We ran r2SCAN on Cu2InAlSe2S2 in P1 (remark: signs depend on the cell's orientation) and found that its Pockels coefficient (r41) is 1.52 pm/V, its Pockels coefficient (r52) is 1.51 pm/V, its Pockels coefficient (r63) is 1.50 pm/V, its Pockels coefficient (r51) is -1.28 pm/V, its Pockels coefficient (r11) is -1.22 pm/V and its Pockels coefficient (r13) is -1.21 pm/V.
When electrons in MgTa2N4 in Cmcm is calculated with HSE06 + SOC, the highest power factor over relaxation time (300 K) is 5.0 ×10¹⁰ W/(m K² s), the highest power factor over relaxation time (600 K) is 14 ×10¹⁰ W/(m K² s) and the highest power factor over relaxation time (900 K) is 27 ×10¹⁰ W/(m K² s).